{"formula": "MnFeCoNi", "sg": "I-4m2", "case": "neutral Fe-on-Ni antisite, 32-atom cell", "xc": "PBEsol", "remark": "doubtful", "density of states within about 0.4 eV of the Fermi level [states/eV per atom]": 1.304, "spin polarisation near the Fermi level [%]": 26.55, "net spin moment of the cell [μB]": 29.43, "largest spin moment on one atom [μB]": 1.946}
{"formula": "VMoSe3Te", "sg": "Imm2", "xc": "r2SCAN+D3(BJ)", "formation energy [eV per atom]": -0.7}
{"formula": "(110) B2 ScPt surface", "sg": "Pm-3m", "case": "13.8 Å film", "xc": "PBEsol", "density of states within about 0.2 eV of the Fermi level [states/eV per atom]": 0.618}
{"formula": "TiSiC2", "sg": "P-4m2", "xc": "HSE06", "theoretical band gap [eV]": 1.1}
{"formula": "In2HfSe3", "sg": "P21/m", "xc": "SOGGA11", "theoretical gap between filled and empty levels [eV]": 0.021}
{"formula": "Ag2GeS2Te", "sg": "Imm2", "case": "(100) surface, 6.2 Å film", "xc": "HSE06", "electron affinity [eV]": 4.3}
{"formula": "NpH2", "sg": "Fm-3m", "xc": "PBEsol", "remark": "not the ground state", "elastic constant C44 [GPa]": 35.17, "largest spin moment on one atom [μB]": 2.918, "Poisson's ratio (Hill average)": 0.386, "longitudinal speed of sound in a polycrystal [km/s]": 2.994, "transverse speed of sound in a polycrystal [km/s]": 1.292, "elastic Debye temperature [K]": 193.3}
{"formula": "CsRbSn2O3", "sg": "R-3m", "case": "P atom occupying an O lattice site, 1 in 12", "xc": "PBEsol", "remark": "doubtful", "net spin moment of the cell [μB]": 0.333, "largest spin moment on one atom [μB]": 0.132}
{"formula": "NaCdSb", "sg": "P4/nmm", "case": "Hg atom occupying a Cd lattice site, 1 in 8", "xc": "HSE06", "theoretical widest gap near the Fermi level [eV]": 0.257, "theoretical gap between filled and empty levels [eV]": 0.257}
{"formula": "Ti3Pt2Zn", "sg": "Pmma", "case": "Mn atom occupying a Ti lattice site (next to 6 Pt, 4 Ti and 2 Zn), 1 in 12", "xc": "r²SCAN", "remark": "doubtful", "lattice constant a [Å]": 13.62, "lattice constant b [Å]": 2.818, "lattice constant c [Å]": 4.780, "mean distance from the doped site to its 12 nearest neighbours [Å]": 2.791, "change in volume per atom [%]": -0.424}
{"formula": "NaLi2AgI4", "sg": "Aem2", "xc": "HISS", "theoretical band gap [eV]": 4.4}
{"formula": "TaPt4Zn3", "sg": "P4/mmm", "xc": "HSE06", "elastic constant C33 [GPa]": 261.5, "elastic constant C44 [GPa]": 99.48, "Poisson's ratio (Hill average)": 0.308}